First-principles data

1. Au2InBi2 [P21/m]: SevenNet-0 (machine-learned potential) (remark: doubtful: it relaxed to a cell whose proportions differ from the given one's by over 8%) incompressibility 50 GPa